First-principles data

Calculations on the band of the bend of GeH bonded to Ge and two Si (4 modes per cell) at the reacting site after the step H* + H* → H2(g) (with one atom from each of two neighbouring top atoms that aren't dimerised (GeH-H and GeH-H); each site atom also has an outer H) on H-passivated Si(001)-2×1 (2.4 nm² supercell) with PBEsol (remark: not checked against measurements; the product may have lower forms; rough, from few k-points) yield an infrared intensity (per cell, summed over both in-plane directions) of 1300 km/mol.

Calculations on the band of the Si-O stretch of OH bonded to Hf and Si (mixed with the motion of the slab's own bonds; one mode per cell) at the reacting site before the step O-HfCl3* + NH3 → O-HfCl2(NH2)* + HCl (earlier: HfCl4 binds at O-H and loses Cl as HCl) on low-cristobalite SiO2(101) (single-silanol coverage: 4.9 nm⁻²) (1.6 nm² supercell) with PBEsol (remark: not checked against measurements; less sure, as it couples to atoms that were held; rough, from few k-points) yield an infrared intensity (per cell, summed over both in-plane directions) of 280 km/mol.